Computed values

* AlN(10$\bar{1}$0) with every top-layer Al capped by one NH$_{2}$ group and every top-layer N capped by one H, recoil ejection of Al(NH2) from the surface, kick along the outward normal to the group Al(NH2) as a whole, which has 3 Al-N bonds to the surface and whose Al lies 2.49 Å below the highest atom, 0.93 nm² cell at 0 K, one trajectory after a recoil of 17.25 eV: r2SCAN molecular dynamics force on the Al(NH$_{2}$) group directed back towards the surface at 6.17 fs 5.42 eV/Å, force on the Al(NH$_{2}$) group directed back towards the surface at 12.6 fs 6.46 eV/Å, force on the Al(NH$_{2}$) group directed back towards the surface at 19.36 fs 5.80 eV/Å, force on the Al(NH$_{2}$) group directed back towards the surface at 28.2 fs 4.38 eV/Å, force on the Al(NH$_{2}$) group directed back towards the surface at 37.2 fs 3.11 eV/Å, force on the Al(NH$_{2}$) group directed back towards the surface at 49.2 fs 2.67 eV/Å